DFT results

Calculations on the Ti–Sc complex (Ti_{Zr}–Sc_{Zr}) in monoclinic zirconium(IV) oxide (No. 14) (charge 0, spin 1/2, about C1 symmetry, nucleus: Ti with 7 O at 1.81 to 2.44 Å, part of the defect, 4.21 Å from the atom with the most spin) with DD-PBE0 on HSE06 geometries (remark: a lower, rearranged state exists) yield a net spin on the atom (in its Voronoi cell) of -0.001 electrons.

Calculations on the Y–La complex (Y_{Hf}–La_{Hf}) in m-hafnium(IV) oxide (charge -1, spin 1/2, about C1 symmetry, nucleus: La with 7 O at 2.24 to 2.44 Å, part of the defect, 2.3 Å from the atom with the most spin) with r2SCAN on HSE06 geometries (remark: this charge is never the stable one) yield a net spin on the atom (in its Voronoi cell) of 0.034 electrons.

With HSE06, we obtain for a Co-for-Al substitution in alpha-aluminum(III) oxide (charge +1, spin 1/2, about C3 symmetry, nucleus: Al with 6 O at 1.84 to 1.98 Å, 2.8 Å from the atom with the most spin, mean of 3 alike) a net spin on the atom (in its Voronoi cell) of 0.001 electrons, a net s spin on the atom (in its PAW sphere) of 0.001 electrons and a net p spin on the atom (in its PAW sphere) of 0.001 electrons.

With r2SCAN on HSE06 geometries, we obtain for Se on Si's site next to interstitial F in diamond cubic Si (Fd-3m) (charge 0, spin 1/2, about Cs symmetry, nucleus: Se with 3 Si at 2.41 to 2.42 Å and 1 F at 2.50 Å, part of the defect, 2.42 Å from the atom with the most spin) (remark: probably depends on the cell's size; sensitive to the k-mesh) a net spin on the atom (in its Voronoi cell) of 0.032 electrons.

Calculations on a Pd-for-Si substitution in 4H-carborundum (4H polytype, charge -2, spin 1, on the hexagonal site of Si, about C3v symmetry, nucleus: Pd with 4 C at 2.09 to 2.14 Å, part of the defect and with the most spin) with r2SCAN on HSE06 geometries (remark: the ground state is unsure) yield a net spin on the atom (in its Voronoi cell) of 0.720 electrons.

With DD-PBE0 on HSE06 geometries, we obtain for the vacancy–W complex (V_{Zr}–W_{Hf}) in HfZrO4 (hafnium zirconate) (No. 7) (polar orthorhombic phase, Hf and Zr in alternate (001) planes, charge -3, spin 1/2, about C1 symmetry, nucleus: Hf with 7 O at 1.98 to 2.36 Å, 3.74 Å from the atom with the most spin) a net spin on the atom (in its Voronoi cell) of 0.003 electrons.

Calculations on the C–vacancy pair (V_{Ge}–C_{Ge}) in diamond-cubic germanium (at the measured lattice, charge -2, spin 1, about Cs symmetry, nucleus: Ge with 4 Ge at 2.46 to 2.52 Å, 4.87 Å from the atom with the most spin, mean of 2 alike) with HSE06 yield a net spin on the atom (in its Voronoi cell) of 0.073 electrons, a net s spin on the atom (in its PAW sphere) of 0.008 electrons, a net p spin on the atom (in its PAW sphere) of 0.034 electrons and a net d spin on the atom (in its PAW sphere) of 0.002 electrons.

With HSE06, we obtain for a Nb-for-Si substitution in zinc blende SiGe (an ordered alloy, charge -1, spin 1, about Td symmetry, nucleus: Si with 4 Ge at 2.39 to 2.40 Å, 7.87 Å from the atom with the most spin, mean of 12 alike) a net spin on the atom (in its Voronoi cell) of 0.000 electrons.

Calculations on the C–As complex (C_{i}–As_{C}) in cubic diamond (carbon) (charge 0, spin 1/2, about Cs symmetry, nucleus: C with 3 C at 1.33 to 1.40 Å, part of the defect and with the most spin) with r2SCAN on HSE06 geometries (remark: its atoms moved far from the named sites) yield a net spin on the atom (in its Voronoi cell) of 0.665 electrons.

With DD-PBE0 on HSE06 geometries, we obtain for a Zn-for-La substitution in A-type lanthanum sesquioxide (charge +1, spin 1, about Cs symmetry, nucleus: La with 7 O at 2.34 to 2.80 Å, 2.76 Å from the atom with the most spin, mean of 2 alike) (remark: a lower, rearranged state exists) a net spin on the atom (in its Voronoi cell) of -0.004 electrons.

With DD-PBE0 on HSE06 geometries, we obtain for the Hf–F complex (Hf_{Y}–F_{O}) in cubic yttrium sesquioxide (charge -2, spin 1, on the Y site with 6 O at a mean 2.28 Å, about C1 symmetry, nucleus: Y with 6 O at 2.28 to 2.35 Å, 3.75 Å from the atom with the most spin) a net spin on the atom (in its Voronoi cell) of 0.165 electrons.